Simulation summary

Compound; Symmetry; System; Functional; Remark; Result
clean amorphous Al₂O₃ surface; -; "Cl atom (in Cl3Ti; bonded to Ti, and to Al of the surface) of reacted TiCl4 (split into Cl3Ti (on Al and O) and Cl (on Al)), adsorbed at a surface density of 0.90 × 10¹⁴ per cm²"; r2SCAN ΔSCF on r2SCAN+rVV10 geometries; "not checked against measurements; one small patch, and a learned potential made the glass; other products may be lower"; "core-level Cl 2p3/2 binding-energy shift (relative to Cl bonded to Ti in gaseous TiCl4) -0.17 eV; initial-state part of the Cl 2p3/2 shift (relative to Cl bonded to Ti in gaseous TiCl4) 0.39 eV; final-state (screening) part of the Cl 2p3/2 shift (relative to Cl bonded to Ti in gaseous TiCl4) -0.56 eV"
product complex for the gas-phase ligand-exchange reaction ZrF₄ + AlH(CH₃)₂ → ZrHF₃ + Al(CH₃)₂F; -; total electron spin 0; ωB97M-V//ωB97X-D3(BJ); not checked against measurements; enthalpy at 298 K relative to the separated reactants -121.7 kJ/mol
bare Pt(111); -; "reaction Ru(dmbd)(CO)3 → C9H9O3Ru* + H* (by C-H scission; Ru(dmbd)(CO)3 = tricarbonyl(2,3-dimethylbutadiene)ruthenium), 1.07 nm² cell"; rev-vdW-DF2//r2SCAN+rVV10; "not checked against measurements; its electronic state is in doubt"; reaction energy (from the separated reactants to the adsorbed products) -2.48 eV
boron nitride (BN); F4̄3m; 1/2[11̄0](111) slip, shuffle plane, n-type with a carrier density of 10×10²⁰ cm⁻³; LDA on r2SCAN geometries; not checked against measurements; unstable stacking fault energy (also relaxed sideways) 6315 mJ/m²
gaseous ReO2F2; -; name: difluorodioxorhenium; ωB97X-D3(BJ); -; "Hirshfeld charge on the Re atom 0.91 e; Hirshfeld charge on each O atom -0.26 e; Hirshfeld charge on each F atom -0.20 e; Hirshfeld spin population on the Re atom 0.78; Hirshfeld spin population on each O atom 0.02; Hirshfeld spin population on each F atom 0.09"
reaction of aqueous HF with Si(GeH₃)F₂-H (a cluster model of SiGe) that breaks the Si-H bond; -; 1 M etchant, 3 more waters treated explicitly, associative channel; r2SCAN-D4/SMD//B3LYP-D4; "this method missed its lab check; the change with temperature is unreliable"; log10 of the Eyring rate per bond in s⁻¹ (80 °C, 1 mol/L of etchant) 6.5
gas-phase reaction YH3 → YH2 + H; -; -; ωB97M-V//PBE0-D3(BJ); not checked against measurements; "bond dissociation enthalpy at 298 K 306.0 kJ/mol; Gibbs energy of reaction at 298 K and 1 bar 274 kJ/mol; Gibbs energy of reaction at 500 K and 1 bar 252 kJ/mol; Gibbs energy of reaction at 700 K and 1 bar 230 kJ/mol"
a-SiO₂/a-InGaZnO₄ stack (model 2); -; "O atom (bonded to 1 W at 1.74 Å and 1 Ga at 2.01 Å with an angle of 140°; bonded to the added W; 6.1 Å into the amorphous InGaZnO4 from the interface) at W on Ga's site with added H (charge +4; 5.9 Å into the amorphous InGaZnO4 from the interface) in a stack"; r2SCAN ΔSCF on HSE06 geometries; "atoms' shifts narrowly missed their lab check; one small model of the interface; includes a wider rearrangement of the stack"; core-level O 1s binding-energy shift (relative to the mean line inside the amorphous InGaZnO4 without the defect) 1.27 eV
O adsorbed on clean Cu(100), coverage 15.8 nm⁻²; -; reaction O(g) → O(surface), A = 1.01 nm² per surface cell; r2SCAN+rVV10; "this method missed its lab check; a rebuilt layer, which a real surface needn't reach; r2SCAN+rVV10's magnetism here may be an artefact"; mean reaction energy (from zero up to this coverage) -4.43 eV
gaseous [Sc(NMe2)3]2; -; -; PBE0-D3(BJ); -; "shortest Sc-N distance (centre to ligand) 1.998 Å; longest Sc-N distance (centre to ligand) 2.214 Å; intrinsic atomic orbital charge on the central Sc 1.27 e; Bader charge on the central Sc 1.97 e; distance between the two central atoms 3.194 Å"
monoclinic HfO2; P21/c; Si on Hf's site next to a vacancy of O, in its lowest form at each charge; r²SCAN; not checked against measurements; "relaxation volume (charge +2, Fermi level at the valence band top) -2.1 Å³; relaxation volume (charge +2, Fermi level at the conduction band bottom) -0.3 Å³; slope of the formation energy with tensile biaxial strain in the (001) plane (charge +2, Fermi level at the valence band top) 176 meV/%; slope of the formation energy with tensile strain under uniaxial stress along [100] (charge +2, Fermi level at the valence band top) 76 meV/%"
H substituting for S in free-standing monolayer 1T-PtS₂; -; -; r2SCAN+rVV10 + SOC; "its spin or shape changed in this method; such values missed their lab check"; "transition level above valence band (0/-1) 1.51 eV; transition level below conduction band (0/-1) 0.51 eV; transition level relative to the vacuum level (0/-1) -5.09 eV"
zinc-blende GaAs; F-43m; F on As's site, neutral, F relaxed off the site, like an interstitial beside a vacancy, 1e20 defects/cm³, 300 K, relaxation-time approximation; HSE06 (partly with r2SCAN force constants) + T-matrix and Boltzmann transport; the same calculation in r2SCAN missed its lab check; "phonon frequency (below which 50% of the heat is carried) 1.2 THz; phonon mean free path (below which 50% of the heat is carried) 310 nm"
zinc-blende SiGe; F-43m; Y on Si's site, an ordered alloy, net spin 1 μB at charge 0 and 0 μB at charge -1; r²SCAN; such values missed their lab check; emission width at 0 K (electron capture at charge 0) 0.06 eV
gas-phase ion-pair formation e⁻ + Hf(OiPr)3 → Hf(OiPr)2⁺ + OiPr⁻ + e⁻; -; -; PBE0-D3(BJ)//ωB97X-D3(BJ); not checked against measurements; thermochemical threshold energy at 0 K 9.09 eV
B–K pair (neutral atoms, isolated); -; lowest-energy state found, with respect to the isolated atoms; scalar-relativistic MP2; not checked against measurements; "interaction energy (0.3 Å apart) 994.8 eV; interaction energy (0.35 Å apart) 691.0 eV; interaction energy (0.4 Å apart) 497.2 eV; interaction energy (0.45 Å apart) 370.7 eV; interaction energy (0.5 Å apart) 286.0 eV; interaction energy (0.6 Å apart) 181.5 eV"
C–H bond cleavage in adsorbed 1,3-cyclohexadiene to give cyclo[CH₂CHCHCHCHCH]* and H* on Mo(321); -; chd: 1,3-cyclohexadiene; rev-vdW-DF2; not checked against measurements; reaction energy (each species adsorbed separately) -0.51 eV
non-crystalline In–Ga–Zn oxide with [In]:[Ga]:[Zn] = 1:1:4; -; "Zn atom (neighbours O at 1.96, 2.01 and 2.06 Å; H at 1.65 Å; nearest metal Zn at 2.91 Å; 1.65 Å from the defect) at interstitial H (charge -1; as H on metal; nearest metals Zn at 1.6 Å, Zn at 1.9 Å, Zn at 2.6 Å, Zn at 2.8 Å and Zn at 2.9 Å)"; LAK ΔSCF on r2SCAN geometries; "not checked against measurements; a learned potential made the glass; usually not the lowest form at this charge; includes a lasting rearrangement of the glass; without the cell's charged background, about 0.2 eV higher per unit of positive charge"; core-level Zn 2p binding-energy shift (relative to its element's mean in the defect-free film) 0.25 eV
RuO_ads → Ru_ads + O_ads on the (101̄5) surface of ruthenium; -; -; r2SCAN+rVV10//rev-vdW-DF2; this method puts whole depositions too far uphill; reaction energy (each species adsorbed separately) -0.02 eV
melt-quenched amorphous InGaZnO₄ (quench rate 270 K/ps); -; "Zn atom (bonded to 4 O; 3.92 Å from the defect) at an O vacancy (charge +2; the missing O was bonded to 2 In and 2 Zn; nearest metals In at 2.2 Å, In at 2.4 Å, Zn at 2.7 Å, Zn at 2.9 Å and Zn at 3.1 Å)"; HSE06 on r2SCAN geometries; "such values missed their lab check; a learned potential made the glass"; quadrupole coupling C_Q of ⁶⁷Zn 30.5 MHz
single W atom on freestanding pristine monolayer MoS₂ in the 1H phase; -; -; RPBE on r2SCAN+rVV10 geometries; the same calculation in r2SCAN+rVV10 missed its lab check; energy relative to the free atom (at the transition state for passing through) 0.28 eV
clean NiSi(010) (Pnma setting, b the shortest axis); -; C atom (bonded to 2 C and O, and to Ni of the surface) of intact adsorbed hexafluoroacetylacetone (enol), adsorbed at a surface density of 0.89 × 10¹⁴ per cm²; r2SCAN ΔSCF on r2SCAN+rVV10 geometries; "not checked against measurements; the thin slab distorts; the surface is metastable, as it has a lower form"; "core-level C 1s binding-energy shift (relative to C bonded to O and 2 C in gaseous Hhfac, 1.23, 1.43 and 1.54 Å from its heavy neighbours, after adding the adsorbate-free surface's work function) -3.55 eV; initial-state part of the C 1s shift (relative to C bonded to O and 2 C in gaseous Hhfac, 1.23, 1.43 and 1.54 Å from its heavy neighbours, after adding the adsorbate-free surface's work function) -0.46 eV; final-state (screening) part of the C 1s shift (relative to C bonded to O and 2 C in gaseous Hhfac, 1.23, 1.43 and 1.54 Å from its heavy neighbours, after adding the adsorbate-free surface's work function) -3.09 eV"
otherwise clean (101̄0) surface of β-Si₃N₄ at an adsorbed HCl coverage of 2.3 nm⁻²; -; reaction HCl(g) → HCl(surface, split or whole), A = 1.32 nm² per surface cell; RPBE//r2SCAN+rVV10; "not checked against measurements; a rebuilt layer, which a real surface needn't reach"; "mean reaction energy (from zero up to this coverage) -3.78 eV; mean reaction energy (from 1.5 per nm² up to this coverage) -3.88 eV"
gas-phase electron-impact dissociative ionization e + B(GeH₃)Cl₂ → B(GeH₃)Cl⁺ + Cl + 2e; -; -; r2SCAN-D4//ωB97X-D3(BJ); not checked against measurements; thermochemical threshold energy at 0 K 11.98 eV
short-circuited Mo(110)/Pca2_1-Hf₀.₅Zr₀.₅O₂(001)/Mo(110) heterostructure; -; 8 cation planes thick, ordered alloy, bcc Mo strained to fit the film, abrupt single-domain model, polarization counted from cubic fluorite, with 1/2 H added for each outermost cation at its top interface, at the top electrode; PBEsol with a finer k-mesh on r2SCAN+rVV10 geometries; "the same calculation in r2SCAN+rVV10 missed its lab check; includes any change in the interface's bonding"; change in the electron barrier on polarization switching (pointing away from the electrode minus toward it) -0.23 eV
electron-induced heterolytic cleavage MoF₄Cl → MoF₃Cl⁺ + F⁻ in the gas phase; -; -; r2SCAN-D4//ωB97X-D3(BJ); not checked against measurements; thermochemical threshold energy at 0 K 9.93 eV
Al₇ScN₈; Cm; point defect Ag_Sc, chemically ordered alloy; HSE06; -; "distance from the Ag atom to its nearest neighbour, N (charge +4) 2.09 Å; displacement of the Ag atom from the lattice site (charge +4) 0.71 Å; distance from the Ag atom to its nearest neighbour, N (charge +1) 2.11 Å; displacement of the Ag atom from the lattice site (charge +1) 0.04 Å; distance from the Ag atom to its nearest neighbour, N (charge 0) 2.10 Å; displacement of the Ag atom from the lattice site (charge 0) 0.08 Å"
the reaction ScI3* + H* → ScI2* + HI* on Sc/Si-terminated ScSi(010) (axes c < a < b); -; -; optB88-vdW//rev-vdW-DF2; "the same calculation in rev-vdW-DF2 missed its lab check; close to its periodic image, so may depend on the cell's size; no saddle, and the path may rise further; the top lies below the separated reactants or products"; energy of the proposed path's top above the separately adsorbed reactants 2.84 eV
gaseous TaH2Cl2; -; name: dichlorodihydridotantalum; ωB97M-V without VV10//ωB97X-D3(BJ); -; dipole moment 0.99 D
interstitial H in amorphous Ga-Zn oxide (Ga:Zn = 1:1); -; charge -1, as a hydroxyl whose O is bonded to Ga at 1.83 Å, Zn at 1.95 Å, with the next O 1.59 Å from H; r²SCAN; "a learned potential made the glass; this method's wavenumbers just missed their lab check"; "harmonic O-H stretch wavenumber 3059 cm-1; O-H bond length 0.996 Å; Bader charge of H 0.64 e"
the gas-phase dissociative electron attachment e⁻ + Zr(OiPr)2 → Zr(OiPr) + OiPr⁻; -; -; r2SCAN-D4//ωB97X-D3(BJ); "not checked against measurements; a ground state's spin is unsure"; thermochemical threshold energy at 0 K 3.28 eV
Zn in place of one Ir atom 0.6 Å below the Si-terminated IrSi(011) surface; -; axes b < a < c; rev-vdW-DF2; this method missed its lab check on pure metals; substitution energy (Zn taken from solid Zn, Ir returned to solid Ir) 0.62 eV